First-principles data

| crystal | space group | system | method | remark | result |
|---|---|---|---|---|---|
| CH<sub>2</sub>CHCH<sub>2</sub> adsorbed on the Si-terminated (011) surface of MnP-type RhSi (axes b < a < c) with 6.3 Cl per nm² adsorbed beforehand | - | 1.58 nm² cell | rev-vdW-DF2 | this method missed its lab check on clean surfaces | E<sub>form</sub> using CH<sub>4</sub> gas and H<sub>2</sub> gas as references 2.80 eV; change in adsorption energy relative to the clean surface (positive = weaker binding) 0.64 eV |
| Zr(NEtMe)4 adsorbed on bare rutile TiO2(110) | - | coverage 0.65 per nm², intact | r²SCAN+rVV10 | partly dissociated, with a bond stretched by over 18%; at best metastable, as a reacted form is lower in r2SCAN+rVV10; a bond of the surface opens | d<sub>min</sub>(Zr_ads-O_surf) 2.28 Å; d<sub>min</sub>(N_ads-Ti_surf) 2.08 Å; largest Zr-N bond length change upon adsorption 0.478 Å; largest C-N bond length change upon adsorption 0.045 Å; largest C-H bond length change upon adsorption -0.012 Å |
| OH/H-terminated Si(100)-(2×1) (one of each per dimer, all OH on the same side of the dimer row) | - | band of the torsion of OH bonded to Si (one mode per cell) at the reacting site before the step O-H* + O-MoO2Cl* → (O)2MoO2* + HCl (earlier: MoO2Cl2 binds at O-H and loses Cl as HCl), 1.2 nm² cell | DFT-PBEsol | not checked against measurements; another conformer than in r2SCAN+rVV10; rough, from few k-points | per-cell infrared absorption intensity summed over x and y in the surface plane 160 km/mol |
| hydroxylated monoclinic HfO2(-111), with 2.3 terminal OH and 2.3 bridging OH per nm² | - | I atom (bonded to Ti) of intact adsorbed TiI4, coverage 0.76 per nm² | PBEsol ΔSCF on r²SCAN+rVV10 geometries | not checked against measurements; a bond of the surface opens | core-level I 3d5/2 binding-energy shift (relative to I bonded to Ti in gaseous titanium tetraiodide) -1.59 eV |
| O vacancy close to the Ge(001)/HfO<sub>2</sub> interface | - | 0.4 Å into the amorphous HfO2 from interface 1, the upper (001) face of Ge against HfO2, at a site bonded to 2 Ge + 1 Hf | DFT-r2SCAN | one site in one model; includes a wider rearrangement of the stack; the carrier is trapped on other atoms nearby; the same calculation in HSE06 missed its lab check | Hubbard U of the defect level, U_eff, with q = 0 as the middle charge state 1.01 eV |
| reaction Hf(MeCp)2* → Hf(MeCp)* + (MeCp)* on Si-terminated HfSi(210) (axes b < c < a) | - | - | r²SCAN+rVV10//rev-vdW-DF2 | the same calculation in rev-vdW-DF2 missed its lab check | activation energy (E<sub>a</sub>) relative to the adsorbed reactant state 0.83 eV |
| titanium aluminum nitride TiAlN<sub>2</sub> | No. 141 | chlorine at an interstitial site (Cl<sub>i</sub>), another low site, Cl takes a site of N and pushes that atom out, Cl next to 3 Al and 3 Ti and 5 N, host N displaced off the lattice sites, 0.10 Å from the nearest ideal N site | DFT-r2SCAN | rough, from a coarse k-mesh | V<sub>rel</sub> 22.2 Å³ |
| Zr at the Σ13 (31-40)[0001] STGB in hcp Ru | - | substituting for Ru 0.7 Å from the boundary plane, one solute atom per 0.83 nm² | DFT-r2SCAN | this method missed its lab check | segregation energy relative to a substitutional site in bulk Ru (negative = favorable segregation) -0.65 eV |
| NiSi | Pnma | dissolved Os, rich limits set by the pure elements or spontaneous vacancies, ignoring other compounds | RPBE on r²SCAN geometries | the same calculation in r2SCAN missed its lab check | equilibrium activation energy Q for diffusion via Ni vacancies in the Ni-rich limit, measured from its lowest-energy site 4.72 eV; activation energy for Ni-vacancy-mediated diffusion at equilibrium under Si-rich conditions, referenced to the most stable site 3.79 eV |
| amorphous In-Ga-Zn oxide (In:Ga:Zn = 1:2:1) | - | In atom (bonded to 5 O; 3.82 Å from the defect) at interstitial H (charge -1; as H on metal; nearest metals Ga at 1.6 Å, In at 2.1 Å, Zn at 2.9 Å, Zn at 3.4 Å and Zn at 3.4 Å) | LAK on r²SCAN geometries | such values missed their lab check, which had only other elements; a learned potential made the glass; usually not the lowest form at this charge; includes a lasting rearrangement of the glass | ¹¹⁵In quadrupolar coupling constant C_Q -252 MHz |
| interstitially incorporated Mo in amorphous La<sub>2</sub>Si<sub>2</sub>O<sub>7</sub> | - | charge +4, Fermi level at mid-gap, mean over cells' lowest sites | HSE06 on r²SCAN geometries | not checked against measurements; a learned potential made the glass | insertion energy relative to an isolated Mo atom -5.63 eV |
| amorphous oxide of Ga and Zn in the atomic ratio 1:5 | - | O atom (bonded to 4 Zn; 3.55 Å from the defect) at interstitial H (charge +1; as a hydroxyl; nearest metals Zn at 2.4 Å, Zn at 2.5 Å, Zn at 2.5 Å, Zn at 2.6 Å and Zn at 2.8 Å) | LAK on r²SCAN geometries | such values missed their lab check; a learned potential made the glass; includes a lasting rearrangement of the glass; the sign means little, as η is near 1 | ¹⁷O quadrupolar coupling constant C_Q -2.38 MHz |
| a Si vacancy near the interface of SiO2 on Si0.75Ge0.25(110) strained to Si | - | 2.9 Å into the Si0.75Ge0.25 from interface 1 | DFT-HSE06 | one site in one model; includes a wider rearrangement of the stack; its rebonding leaves an atom further out short of a bond; this method missed its lab check | thermodynamic charge-state transition energy (0/-2) from the valence band top of Si<sub>0.75</sub>Ge<sub>0.25</sub> 0.74 eV |
| gas-phase formation of Ta(CH<sub>3</sub>CH<sub>2</sub>O)Cl<sub>4</sub> and HCl from TaCl<sub>5</sub> and CH<sub>3</sub>CH<sub>2</sub>OH by protonolysis | - | - | PBE0-D3(BJ)//ωB97X-D3(BJ) | the same calculation in ωB97M-V missed its lab check on activation energies | singlet TS enthalpy relative to isolated reactants (T = 298 K) -16.6 kJ/mol |
| fluorinated h-La<sub>2</sub>O<sub>3</sub>(0001) with F, rearranged, in which 3.3 O/nm² have each become 2 F | - | 1.20 nm² cell | r²SCAN+rVV10 | a rebuilt layer, which a real surface needn't reach; from a provisional projection; the slab may be too thin | mean ICOHP before surface modification of the La–F and La–O backbonds that stay unbroken (surface La that binds 1 of the added F atoms) -3.02 eV; mean ICOHP of the retained back-bonds between surface La bound to 1 newly introduced F and its F and O neighbours, following modification -3.10 eV |
| intermetallic ScAl | No. 221 | palladium diffusing by the vacancy mechanism, on Al's site, paired with a vacancy of Al | DFT-r2SCAN | - | net atomic charge of Pd from Bader analysis, lowest-energy state -2.08 e; Pd magnetic moment in the lowest-energy configuration 0 μB; relaxation volume in the lowest-energy state -5.4 Å³; d<sub>min</sub>(Pd-Sc) in the lowest-energy configuration 2.80 Å; d<sub>min</sub>(Pd-Al) in the lowest-energy configuration 3.14 Å |
| SiH<sub>3</sub>CH<sub>3</sub>* → SiH<sub>2</sub>CH<sub>3</sub>* + H* on CoSi(100) (Co/Si-terminated) with 3.2 nm⁻² of preadsorbed N,N'-dimethylacetamidinate | - | 1.56 nm² cell, Me-amd: N,N'-dimethylacetamidinate | RPBE//rev-vdW-DF2 | it may split as it lands; the layer has a lower arrangement that the search missed; the reactant is unbound in this method, so this means little | activation energy (E<sub>a</sub>) relative to the adsorbed reactant state 0.78 eV |
| aluminum nitride AlN | - | hafnium–carbon complex (Hf<sub>Al</sub>–C<sub>N</sub>), in its lowest form at each charge | DD-r²SCAN | not checked against measurements | relaxation volume in charge state +1 with the Fermi level at the valence band maximum 10.9 Å³; relaxation volume in charge state +1 with the Fermi level at the conduction band minimum 17.9 Å³; formation energy shift per percent of tensile biaxial (001) strain, q = +1, at E<sub>F</sub> = E<sub>V</sub> -245 meV/%; strain derivative of the defect formation energy under uniaxial tension along [100], charge state +1, Fermi level at the VBM -87 meV/% |
| bare Ga<sub>2</sub>O<sub>3</sub>(010) in its β phase | - | ordered monolayer of the thiol C4H10S (R-SH → RS* + H*, R = butyl, H* on a surface anion) | BEEF-vdW on rev-vdW-DF2 geometries | this kind of calculation missed its lab check | energetically most favorable coverage on a per-molecule basis (out of 1.46, 2.91 and 4.37) 1.46 molecules/nm² |
| As on Ga's site near the interface of Al2O3 on In0.5Ga0.5As(110) | - | 9.1 Å into the In0.5Ga0.5As from interface 2, the lower (110) face of In0.5Ga0.5As against Al2O3, at a site bonded to 4 As, Fermi level at the VBM of In0.5Ga0.5As, against grey As and α-Ga | DFT-HSE06 | one site in one model; a hybrid's energy for a metal is a doubtful reference; not checked against measurements | ΔH<sub>f</sub> (q = +2) 1.65 eV; ΔH<sub>f</sub> (q = +1) 1.84 eV; ΔH<sub>f</sub> (q = 0) 2.37 eV |
| rutile SnO<sub>2</sub> | No. 136 | zinc replacing tin (Zn<sub>Sn</sub>), charge +1, spin 3/2, about Cs symmetry, nucleus: Sn with 6 O at 2.06 to 2.09 Å, 4.24 Å from the atom with the most spin, mean of 2 alike | DFT-HSE06 | a lower, rearranged state exists; the isotropic part lacks core polarization | Fermi contact term of the ¹¹⁹Sn hyperfine interaction 7.76 MHz; axial component b of the tin-119 hyperfine tensor (A∥ = A<sub>iso</sub> + 2b) -0.40 MHz |
| SiC | P63mc | interstitial B at the C core of the basal 90° Shockley partial, 4H polytype, Burgers vector 1/3⟨1-100⟩, line along ⟨11-20⟩, glide plane (0001), core structure: glide set, with the double-period reconstruction, one defect per 12.3 Å of line | DFT-r2SCAN | - | shortest interatomic distance from B in the bulk crystal (charge state +1) 1.74 Å; Löwdin partial charge of B in the bulk for the +1 charge state -0.25 e |
| WSi2 | I4/mmm | dissolved Nb, rich limits set by the pure elements or spontaneous vacancies, ignoring other compounds | PBEsol on r²SCAN geometries | the same calculation in r2SCAN missed its lab check; may not be converged with the cell's size; this route is in doubt | equilibrium activation energy Q for diffusion via W vacancies in the W-rich limit, measured from its lowest-energy site 10.03 eV; activation energy for W-vacancy-mediated diffusion at equilibrium under Si-rich conditions, referenced to the most stable site 8.69 eV |
| aqueous [Fe(C2H4NO2)(OH)(H2O)3] | - | octahedral, quintet, ligand bound by 1 amine N and 1 carboxyl O; ligand, in any protonation state: glycinate | ωB97M-V/SMD//B3LYP-D4 with 12 explicit outer waters | - | total IAO charge of the explicit outer hydration shell -0.05 e |
| In-Ga-Zn oxide (amorphous, 2:3:1 metal atomic ratio) | - | O atom (bonded to 2 In and 2 Ga; to 1 In and 2 Ga without the defect; 3.05 Å from the defect) at an O vacancy with one H 3.0 Å away (charge -1; as H on metal; the missing O was bonded to 2 Ga and 1 Zn; the metals nearest to the vacant site are Zn at 1.8 Å, In at 2.0 Å, In at 2.5 Å, Ga at 3.3 Å and Ga at 3.5 Å) | DFT-r2SCAN | such values missed their lab check; a learned potential made the glass; metals trap two of the electrons, and in HSE06 such forms are almost never as stable as charge +1; includes a lasting rearrangement of the glass | ¹⁷O quadrupolar coupling constant C_Q -2.50 MHz; EFG asymmetry parameter η 0.77 |
| polar orthorhombic ZrO<sub>2</sub> whose cation sites are 3.12% Y and 3.12% Gd, with 1.56% of the O sites vacant to compensate | - | stress-free, one quasi-random Zr30YGdO63 cell | r²SCAN+rVV10 | - | effective coordination number of yttrium 6.7; average bond length of Y 2.270 Å; effective coordination number of zirconium 6.6; average bond length of Zr 2.144 Å; effective coordination number of gadolinium 6.1; average bond length of Gd 2.295 Å |
| (0001) surface of β-Si<sub>3</sub>N<sub>4</sub> bearing 6.0 NH<sub>2</sub> and 6.0 NH per nm², with 6.0 NH<sub>2</sub> per nm² replaced by F | - | one impact of a neutral 25 eV Ar atom, incident along the normal, on a line that passes 0.14 Å from H 0.7 Å above the top and 0.53 Å from N 0.2 Å below the top, slab at 0 K, depths below the host's highest atom, negative above it | r²SCAN molecular dynamics | one trajectory, not a mean | nearest-neighbor distance of the projectile at t = 1.2 fs 2.95 Å; nearest-neighbor distance of the projectile at t = 7.1 fs 2.30 Å; nearest-neighbor distance of the projectile at t = 13 fs 1.69 Å; nearest-neighbor distance of the projectile at t = 20 fs 1.42 Å; nearest-neighbor distance of the projectile at t = 27.8 fs 1.56 Å; nearest-neighbor distance of the projectile at t = 28.5 fs 1.50 Å |
| Ir(acac)3* + O* → Ir(acac)2* + CH<sub>3</sub>C(O)<sub>2</sub>CHC(CH<sub>3</sub>)O* on Ir(100) | - | acac: acetylacetonate | optB88-vdW//rev-vdW-DF2 | this method puts whole depositions too far uphill | ΔE<sub>r</sub> (each adsorbed species calculated separately) -1.70 eV |
| dissociation step H<sub>2</sub>(a) → 2 H(a) over Rh(211) with a Cp ligand density of 2.2 nm⁻² | - | 1.78 nm² cell | RPBE//rev-vdW-DF2 | the layer rearranges into a higher form than its reference, and a lower one may exist; it may split as it lands | activation energy (E<sub>a</sub>) relative to the adsorbed reactant state 0.88 eV |
| the reaction Hf(NH3)Cl3* → Hf(HCl)(NH2)Cl2* on Hf/N-terminated HfN(100) | - | - | r²SCAN+rVV10//rev-vdW-DF2 | this method puts whole depositions too far uphill | ΔE<sub>r</sub> (each adsorbed species calculated separately) 1.64 eV |
| adlayer of vtms on Al/Cu-terminated η2-CuAl(001) (axes b < c < a) | - | 1.48 nm² cell, vtms: vinyltrimethylsilane, SiC5H12 | r²SCAN+rVV10//rev-vdW-DF2 | not checked against measurements; a forced packing, past saturation | average chemisorption or physisorption energy per adsorbate at 4.1 per nm², negative if bound -0.10 eV |
| interstitial H near the interface of Si3N4 on Si(111) | - | 0.6 Å into the amorphous Si3N4 from interface 1, bonded to 1 N at charge +1, bonded to 1 Si at charge -1 | HISS | one site in one model; its rebonding leaves an atom further out short of a bond; the same calculation in HSE06 missed its lab check | Hubbard U of the defect level, U_eff, with q = 0 as the middle charge state -0.94 eV |